First-principles data

Interstitial silver at a coherent (111) twin boundary in germanium (Fd3̄m) (charge q = +1, vs. its ground-state bulk site) was studied in PBEsol on rescaled r²SCAN geometries (VASP) (remark: not checked against measurements), where its site energy at 0.0 Å from the fault center with 6 Ge neighbors equals -0.167 eV. As substituting for Ga at an extrinsic stacking fault (ESF) on (111) in gallium arsenide (F4̄3m) (charge q = 0, vs. the same site in the bulk crystal) was studied in PBEsol on rescaled r²SCAN geometries (VASP) (remark: not checked against measurements), where its site energy at 1.2 Å from the fault center toward the anion face (cubic stacking) equals -0.111 eV, its E_seg (hexagonal stacking, 2.0 Å from the fault midplane toward the cation face) equals -0.062 eV and its E_site at d = 5.3 Å from the fault center (cation-face side, cubic layer) equals -0.111 eV. Ga substituting for Si at the (0001) triple Shockley-type stacking fault, (5,3) in Zhdanov notation, in silicon carbide (P6₃mc) (4H crystal, Zhdanov numbers ordered toward the Si face, Q = -1, vs. the same defect on a hexagonal bulk site on the energetically favored side of the polar fault) was studied in PBEsol on rescaled r²SCAN geometries (VASP) (remark: not checked against measurements; uncertain by about 0.01 eV from the potential step across the fault), where its site energy at 0.9 Å from the fault center toward the anion face (cubic stacking) equals 0.141 eV and its E_seg (hexagonal stacking, 1.6 Å from the fault midplane toward the cation face) equals 0.066 eV. Substitutional Sb on the Si site at the (111) intrinsic stacking fault in silicon (Fd3̄m) (charge 0, carrier retained (heavily doped case), bulk site taken as zero) was studied in HSE06 on r²SCAN geometries (VASP) (remark: not checked against measurements; the cell has little or no gap; may be wrong, to judge by measurements), where its E_seg (hexagonal stacking, 0.4 Å from the fault midplane) equals -0.063 eV and its E_seg (hexagonal stacking, 2.8 Å from the fault midplane) equals -0.032 eV.